Computed values

## Cu2ZnTcO6 [P-1, No. 2]
r²SCAN results
theoretical density: 5.69 g cm⁻³
ΔE vs. competing phases: 133 meV per atom
energy of cohesion: 4.38 eV per atom
DOS at EF: 0.19 per eV per atom

## Li8Zn5Pb3 [P-43m]
r²SCAN results
theoretical density: 6.15 g cm⁻³
ΔE vs. competing phases: 10 meV per atom
energy of cohesion: 2.06 eV per atom
DOS at EF: 0.18 per eV per atom

## Fr2KScBr6 [Fm-3m, No. 225]
r²SCAN+rVV10 results
theoretical density: 4.51 g cm⁻³
ΔE vs. competing phases: 4 meV per atom

## CuFeO(OH)2F [Cc, No. 9]
r²SCAN+rVV10 results
theoretical density: 4.66 g cm⁻³
ΔE vs. competing phases: 5 meV per atom
energy of cohesion: 4.30 eV per atom

## NaCrTe2 [P-3m1, No. 164]
r²SCAN results
theoretical density: 5.20 g cm⁻³
ΔE vs. competing phases: -48 meV per atom
energy of cohesion: 3.04 eV per atom

## KNi4Te4 [I4/mmm, No. 139]
r²SCAN+rVV10 results
theoretical density: 6.50 g cm⁻³
ΔE vs. competing phases: 51 meV per atom
energy of cohesion: 3.71 eV per atom
DOS at EF: 0.55 per eV per atom

## Tm3O3ICl2 [R-3, No. 148]
GGA-PBE results
theoretical density: 5.99 g cm⁻³
ΔE vs. competing phases: 10 meV per atom

## Mn8Co3Pt5 [Pm-3m, No. 221]
r²SCAN results
theoretical density: 11.90 g cm⁻³
energy of cohesion: 4.77 eV per atom
DOS at EF: 0.18 per eV per atom

## CaCo2O4 [P2_1/m, No. 11]
r²SCAN+rVV10 results
theoretical density: 4.99 g cm⁻³
ΔE vs. competing phases: -39 meV per atom
energy of cohesion: 5.36 eV per atom

## Ca3Mn2Bi2Te2 [R-3m]
r²SCAN results
theoretical density: 5.53 g cm⁻³
ΔE vs. competing phases: 5 meV per atom
energy of cohesion: 3.51 eV per atom

## cobalt(II) metavanadate (CoV2O6) [C2/c, No. 15]
r²SCAN+U results
theoretical density: 2.27 g cm⁻³

## Eu3(PO4)2 [P-3m1]
r²SCAN results
theoretical density: 6.07 g cm⁻³
energy of cohesion: 5.80 eV per atom

## TaCrP [P-62m, No. 189]
r²SCAN results
theoretical density: 10.91 g cm⁻³
ΔE vs. competing phases: 28 meV per atom
energy of cohesion: 5.61 eV per atom
DOS at EF: 0.48 per eV per atom

## RbCN [Imm2, No. 44]
r²SCAN+rVV10 results
theoretical density: 2.42 g cm⁻³
ΔE vs. competing phases: 133 meV per atom
energy of cohesion: 4.82 eV per atom
experiment: RbCN (Fm-3m): density = 2.3 g/cm³

## GdIrSn [P-62m, No. 189]
r²SCAN results
theoretical density: 12.08 g cm⁻³
energy of cohesion: 5.67 eV per atom
DOS at EF: 0.54 per eV per atom

## UNiAs [P63/mmc]
r²SCAN results
theoretical density: 11.00 g cm⁻³
ΔE vs. competing phases: 2 meV per atom
energy of cohesion: 5.13 eV per atom
DOS at EF: 0.53 per eV per atom